| Crystal | Space group | System | Functional | Remark | Result |
|---|---|---|---|---|---|
| monoclinic HfO2 | P2_1/c, no. 14 | Mg_Hf–Ta_Hf, 0 charge state, S = 1/2, symmetry close to C1 | PBEsol on HSE06 geometries | this charge is never the stable one | total net spin on hafnium atoms -0.03 electrons; total net spin on magnesium atoms 0.00 electrons; total net spin on oxygen atoms 1.04 electrons; total net spin on tantalum atoms 0.00 electrons |
| ordered Hf0.5Zr0.5O2 | Pc, no. 7 | La_Zr–Ti_Hf, polar orthorhombic polymorph, (001) planes occupied alternately by hafnium and zirconium, defect with net charge -2, electron spin 1/2 and symmetry close to C1 | DD-PBE0 on HSE06 geometries | - | total net spin on hafnium atoms 0.01 electrons; total net spin on lanthanum atoms 0.00 electrons; total net spin on oxygen atoms 0.08 electrons; total net spin on titanium atoms 0.89 electrons; total net spin on zirconium atoms 0.01 electrons |